Computed values

Au, Zn as a dilute alloying solute by r2SCAN meta-GGA (remark: it replaces Au) → heat of solution from its element -0.47 eV, heat of solution at saturation 0.13 eV, change of volume -3.1 Å³ per solute atom, strongest binding with a neighbouring vacancy 0.02 eV
1T-VSe$_2$ in P-3m1, Cu as a dilute alloying solute by r2SCAN+rVV10 (remark: it replaces V; with a chemical potential of -2.55 eV for the replaced atom) → heat of solution from its element 0.39 eV
HfTe$_3$ in P2$_1$/m, In as a dilute alloying solute by r2SCAN+rVV10 (remark: it replaces Hf; with a chemical potential of -2.89 eV for the replaced atom) → heat of solution from its element 0.18 eV
MnGa4 in Im-3m, dilute Pt solute by r2SCAN meta-GGA (remark: it replaces Ga; with a chemical potential of -0.08 eV for the replaced atom) → heat of solution from its element -0.39 eV
ScPd$_2$Ga in Fm-3m, Ba as a dilute alloying solute by r2SCAN meta-GGA (remark: it replaces Sc; with a chemical potential of -1.38 eV for the replaced atom) → heat of solution from its element 1.81 eV
YCu6O8 in Fm-3m, dilute Co solute by r2SCAN meta-GGA (remark: it replaces Cu; with a chemical potential of -0.44 eV for the replaced atom) → heat of solution from its element -1.22 eV
ZrNi$_2$Zn$_{20}$ in Fd-3m, Al as a dilute alloying solute by r2SCAN meta-GGA (remark: it replaces Zn; with a chemical potential of -0.14 eV for the replaced atom) → heat of solution from its element -0.34 eV
Nb5Si3 in P63/mcm, dilute As solute by r2SCAN meta-GGA (remark: it replaces Si; with a chemical potential of -1.37 eV for the replaced atom) → heat of solution from its element -1.36 eV
FeB-type TiSi in Pnma, Zr as a dilute alloying solute by r2SCAN meta-GGA (remark: it replaces Ti; with a chemical potential of -1.54 eV for the replaced atom) → heat of solution from its element -1.59 eV
HoMn4Al8 in I4/mmm, dilute Bi solute by r2SCAN meta-GGA (remark: it replaces Al; with a chemical potential of -0.23 eV for the replaced atom) → heat of solution from its element 1.56 eV
tetragonal WSi$_2$ in I4/mmm, In as a dilute alloying solute by r2SCAN meta-GGA (remark: it replaces Si; with a chemical potential of -0.46 eV for the replaced atom) → heat of solution from its element 1.94 eV
fcc Ir in Fm-3m, dilute Si solute by r2SCAN meta-GGA (remark: it replaces Ir) → heat of solution from its element -0.46 eV, heat of solution at saturation 1.24 eV, change of volume -1.8 Å³ per solute atom, strongest binding with a neighbouring vacancy 0.05 eV